First-principles data

Ta8MnFeP2 (P422), 1 + 1 superlattice
functional: optB86b-vdW
electronic density of states near the Fermi level (within about 0.4 eV): 0.893 states/eV per atom
spin polarization near the Fermi level: -4.46 %
maximum spin magnetic moment on a single atom: 0.600 Bohr magnetons

ordered Si0.5Ge0.5S2 (I-4), 1 + 1 superlattice
functional: GW (G0W0@r²SCAN)
calculated electronic band gap: 4.22 eV

La2ZrTiSiGe (P2221), 1 + 1 superlattice
functional: BEEF-vdW
calculated electronic band gap: 0.00 eV

MgHfZrPd (P4mm)
functional: LDA
electronic density of states near the Fermi level (within about 0.4 eV): 0.609 states/eV per atom

fluorite-type SnO2
functional: optB88-vdW+U
electronic density of states near the Fermi level (within about 0.4 eV): 0.223 states/eV per atom

Sc6BC (P2/m), 1 + 1 superlattice
functional: r²SCAN
enthalpy of formation: -0.19 eV/atom

Zr4TeSe (C2/m)
functional: r²SCAN
mass density: 6.789 g/cm3
average nearest-neighbor distance ⟨dNN⟩: 2.841 angstrom
cell parameter a: 26.06 angstrom
b: 3.569 angstrom
c-axis lattice parameter: 6.185 angstrom
conventional unit cell angle β: 103.6 °

Hf-Nb compound HfNb2 (Cmcm)
functional: HISS
calculated electronic band gap: 0.00 eV

yttrium copper silver oxide Y2CuAgO4 (P-6m2), 1 + 1 superlattice
functional: HSE06
calculated electronic band gap: 3.44 eV

hafnium telluride HfTe2 (P63mc)
functional: PBEsol
mass density: 8.197 g/cm3
average nearest-neighbor distance ⟨dNN⟩: 2.861 angstrom
cell parameter a: 3.867 angstrom
c-axis lattice parameter: 13.57 angstrom
average distance from Hf to its 6 nearest neighbors: 2.862 angstrom

Mg-Co-Ni-In compound MgCoNiIn (F-43m)
functional: HSE06
electronic density of states near the Fermi level (within about 0.4 eV): 0.320 states/eV per atom
spin polarization near the Fermi level: -12.93 %
maximum spin magnetic moment on a single atom: 1.783 Bohr magnetons

TiTaNbCo (F-43m)
functional: r²SCAN
electronic density of states near the Fermi level (within about 0.4 eV): 0.974 states/eV per atom

TaMnO2F4 (P4/mmm), 1 + 1 superlattice
functional: PBEsol
enthalpy of formation: -2.53 eV/atom

In2Ga2AsPSb2 (P2), 2 + 2 superlattice
functional: SevenNet-0 (machine-learned potential)
atomic volume: 28.9 Å³/atom

Ni-In compound Ni2In3 (P-3m1)
functional: HSE06
electronic density of states near the Fermi level (within about 0.4 eV): 0.261 states/eV per atom

V-Fe-Ni-Pt compound VFeNiPt (P4/mmm), 2 + 2 superlattice
functional: PBEsol
remark: doubtful
electronic density of states near the Fermi level (within about 0.4 eV): 0.842 states/eV per atom
spin polarization near the Fermi level: -66.13 %
maximum spin magnetic moment on a single atom: 2.174 Bohr magnetons
magnetocrystalline anisotropy per atom (positive favours an easy axis over an easy plane): -0.005 meV per atom
magnetocrystalline anisotropy energy density (positive for an easy axis): -0.069 MJ/m³
orbital moment of the most magnetic element: 0.061 Bohr magnetons

Co-Ru-Cu-Al compound CoRuCuAl2 (P4mm), 1 + 1 superlattice
functional: HSE06
remark: doubtful: it includes the strain energy of another functional's geometry
enthalpy of formation: -0.29 eV/atom

ordered Sc0.5In0.5N (P-421m), 2 + 2 superlattice
functional: SCAN
photon energy at which the absorption coefficient reaches 10 μm⁻¹: 3.106 eV
reflectance at 589 nm: 21.24 %
refractive index n (λ = 589 nm): 2.709
589 nm extinction coefficient: 0.012
refractive index n (λ = 193 nm): 2.300
193 nm extinction coefficient: 1.899

vanadium cobalt iridium silicide VCoIrSi3 (R3m), 2 + 2 superlattice
functional: r²SCAN
atomic volume: 14.2 Å³/atom

barium tin lead oxide Ba2SnPbO6 (P4/mmm), 2 + 2 superlattice
functional: r²SCAN
electronic density of states near the Fermi level (within about 0.4 eV): 0.238 states/eV per atom

HfGeN2O (I4mm)
functional: PBEsol
atomic volume: 15.2 Å³/atom

Sr2OTe (P4/nmm)
functional: GAM
atomic volume: 28.9 Å³/atom

ordered Al0.5Ga0.5Te (P4/mmm), 1 + 1 superlattice
functional: LDA
electronic density of states near the Fermi level (within about 0.4 eV): 0.402 states/eV per atom

Mo2NiPt (P2/m), 4 + 4 superlattice
functional: r²SCAN
electronic density of states near the Fermi level (within about 0.4 eV): 0.713 states/eV per atom